Ta4W2Mo3 (P-3m1), Cr substituting for Mo (8-fold site), 1 in 12 by optB88-vdW => density of states within about 0.4 eV of the Fermi level 0.619 states/eV per atom
Ti5FeN6 (C2/m) by DFT-LDA (remark: not the ground state) => density of states within about 0.4 eV of the Fermi level 0.418 states/eV per atom, spin polarisation near the Fermi level -12.34 %, largest spin moment on one atom 3.260 μB
Sn2BeMgAs4 (I-4), Ag incorporated on the Mg sublattice (Ag_Mg), substituted fraction x = 1/4 by PBEsol+D3(BJ) (remark: doubtful: it includes the strain energy of another functional's geometry) => substitution energy 1.68 eV
MnPd9Ni2 (P4/mmm), neutral Mn-on-Pd antisite (site 1 of 4), 48-atom cell, from the pure elements by N12 (remark: doubtful: it includes the strain energy of another functional's geometry) => formation energy 0.23 eV
Ni4CoHf (F-43m), neutral He in an interstitial position (He_i), 24-atom simulation cell by DFT (PBEsol) => density of states within about 0.4 eV of the Fermi level 1.149 states/eV per atom, spin polarisation near the Fermi level -43.34 %, net spin moment of the cell 7.827 μB, largest spin moment on one atom 1.521 μB
AuI (Fddd), Cl substituting for I, 1 in 16 by MACE-MPA-0 (machine-learned potential) (remark: doubtful: it includes the strain energy of another functional's geometry) => substitution energy -0.21 eV
(101)-oriented AuPt2La2 surface (P4/mbm), 12.1 Å slab by DFT (PBEsol) (remark: doubtful) => density of states within about 0.2 eV of the Fermi level 0.583 states/eV per atom
MnPt2Cu6 (C2/m), (100) surface, 5.3 Å film by DFT (PBEsol) (remark: not the ground state) => net magnetic moment 0.49 μB/atom
Ag5Pt4 (I4/mmm), Zn incorporated on the Pt sublattice (Zn_Pt), substituted fraction x = 1/12 by r2SCAN meta-GGA (remark: doubtful) => substitution energy -1.04 eV
RhCaGe3 (I4mm), Mg incorporated on the Ca sublattice (Mg_Ca), substituted fraction x = 1/5 by DFT (PBEsol) => density of states within about 0.4 eV of the Fermi level 0.374 states/eV per atom
(100)-oriented Ag2MgSiTe4 surface (I-42m), 6.3 Å slab by DFT (PBEsol) (remark: doubtful: the cells may differ in a second way, such as a distortion that only some of them made, so their differences needn't come from the stated change) => calculated smallest direct gap 1.772 eV
(010)-oriented AuYSrSe3 surface (P2_1/m), 4.1 Å slab by r2SCAN meta-GGA => electron affinity 3.61 eV